Calculated properties

DFT (r2SCAN) run on InGaZnO₄ (amorphous, low density, 5.53 g/cm³), O atom (bonded to 1 In, 1 Ga and 1 Zn; 2.93 Å from the defect) at an O vacancy with one H 3.2 Å away (charge -1; as H on metal; the missing O was bonded to 3 In and 1 Ga; the metals nearest to the vacant site are Zn at 1.4 Å, In at 1.8 Å, In at 2.3 Å, Ga at 3.0 Å and Ga at 3.5 Å) (remark: not checked against measurements; a learned potential made the glass; metals trap two of the electrons, and in HSE06 such forms are almost never as stable as charge +1; includes a lasting rearrangement of the glass; without the cell's charged background, about 0.2 eV higher per unit of positive charge; with the core hole its sign may differ) finished: initial-state O 1s binding energy relative to the average for oxygen in the defect-free film = -0.68 eV, defect-induced initial-state shift in the O 1s binding energy of the same atom = -0.25 eV